When As substituting for Te in Na5CuO2Te [P4/mmm] (1 in 4) is calculated with r²SCAN+D3(BJ), the ΔE_sub is 2.55 eV.
We ran HSE on C1 Co1 La1 [No. 14] (remark: doubtful) and found that its theoretical band gap is 0.29 eV.
We ran r²SCAN+D3(BJ) on the (0 1 0) face of Ga5 In1 Mg6 [No. 12] (t_film = 12.9 Å) and found that its electron work function is 3.83 eV.
We ran r²SCAN on the (1 1 0) face of Cl2 Li1 O4 Sb3 [No. 38] (t_film = 3.7 Å) and found that its surface energy γ is 0.35 J/m².
When an atomically thin sheet of Co1 Nb1 Te2 [No. 156] (thickness 1 layer) is calculated with LAK (remark: doubtful: it includes the strain energy of another functional's geometry), the formation energy per atom is -0.31 eV/atom.
When Mg replacing In in Au1 Cu4 In1 [No. 216] (1 out of 4) is calculated with r²SCAN, the lattice parameter along the a axis is 6.946 Å, the avg. dopant–NN distance (16 neighbors) is 2.885 Å and the per-atom volume change ΔV/V0 is -0.648 %.
We ran Stillinger-Weber (force field) on ordered ZnSe₀.₂Te₀.₈ [No. 8] and found that its G_Hill is 24.73 GPa, its VRH-averaged elastic modulus E is 65.46 GPa, its polycrystalline Poisson's ratio ν (Hill average) is 0.324, its aggregate compressional wave velocity VP is 4.117 km s⁻¹, its transverse wave speed cT in a polycrystalline solid is 2.102 km s⁻¹ and its Debye temperature from elastic constants is 233.2 K.
When Ni replacing Ru (site 4 of 6) in Mo1 Ru5 [No. 187] (Ni doping level: 10%) is calculated with BEEF-vdW, the near-Fermi-level density of states (DOS, window half-width ≈ 0.4 eV) is 1.034 states/eV per atom.
When Bi replacing Ge in Cu7 Ge1 [No. 225] (1 out of 4) is calculated with LDA (VWN) (remark: doubtful), the near-Fermi-level density of states (DOS, window half-width ≈ 0.4 eV) is 0.324 states/eV per atom.
When Br2 Ca1 Hg1 [No. 166] is calculated with GGA-PBEsol, the hole conductivity effective mass (directional harmonic mean) is 1.355 m_0, the elastic modulus C11 is 19.82 GPa, the elastic modulus C12 is 4.40 GPa, the elastic modulus C13 is 0.89 GPa and the elastic modulus C33 is 5.84 GPa.
When neutral antisite Co on the Pt sublattice in Co1 Nb2 Pt1 [No. 123] (32-atom simulation cell, with respect to the elemental phases) is calculated with PET-OMat-S (machine-learned potential), the defect formation energy is 1.29 eV.
When the (1 1 0) face of C1 Hf2 N1 [No. 129] (t_film = 9.1 Å) is calculated with HSE, the theoretical band gap is 0.00 eV.
We ran GGA-PBEsol on a neutral O interstitial in Nb1 O3 Sr1 [No. 140] (30-atom simulation cell, with respect to the elemental phases) and found that its defect formation energy is -2.59 eV.
When Ni substituting for Pt (site 3 of 3) in Pt5P2 [C2/c] (10% Ni) is calculated with GGA-PBEsol, the near-Fermi-level density of states (DOS, window half-width ≈ 0.4 eV) is 0.450 states/eV per atom.
We ran GGA-PBEsol on Ge2 Pd2 Sr1 [No. 139] and found that its cell volume per atom is 19.5 Å3/atom.
When Cu2SnP2 [P-3m1] is calculated with SOGGA, the near-Fermi-level density of states (DOS, window half-width ≈ 0.2 eV) is 0.427 states/eV per atom.
When the (1 1 0) face of Cl1 Cs1 F1 [No. 139] (t_film = 12.0 Å) is calculated with vdW-DF2, the electron affinity χ is 2.85 eV.
When a neutral Y interstitial in O1 Y3 Zr1 [No. 221] (supercell size: 40 atoms) is calculated with r²SCAN, the near-Fermi-level density of states (DOS, window half-width ≈ 0.4 eV) is 0.995 states/eV per atom.
We ran r²SCAN on ordered KInI₂.₅Br₀.₅ [No. 1] and found that its cell volume per atom is 43.4 Å3/atom.
When Co5 In1 Ni1 Rh1 [No. 6] is calculated with HSE12s, the theoretical band gap is 0.00 eV.
We ran HSE03 on Au3In [Pmmn] and found that its near-Fermi-level density of states (DOS, window half-width ≈ 0.4 eV) is 0.285 states/eV per atom.
We ran r²SCAN on the (1 0 0) face of Au3 Ba1 Ge1 [No. 107] (t_film = 7.1 Å) and found that its near-Fermi-level density of states (DOS, window half-width ≈ 0.2 eV) is 0.420 states/eV per atom.
When neutral interstitial He in As1 Br2 Ca4 P1 [No. 10] (supercell size: 32 atoms) is calculated with r²SCAN, the maximum atomic displacement in the host lattice is 0.288 Å.
When the (0 1 0) face of Pd1 Ta4 [No. 69] (t_film = 6.7 Å) is calculated with r²SCAN, the near-Fermi-level density of states (DOS, window half-width ≈ 0.2 eV) is 0.879 states/eV per atom.